Calculated properties

[r²SCAN+rVV10] low-cristobalite SiO2(101) (single-silanol coverage: 4.9 nm⁻²), band of the bend of OH bonded to Ru and Si (one mode per cell) at the reacting site before the step O-Ru(C5H5)* + H2O + H2O → O-Ru(OH)* + CpH + H2O (earlier: RuCp2 binds at O-H and loses Cp as CpH), lateral cell size 1.6 nm²: contribution of the assigned motion to the band = 78 %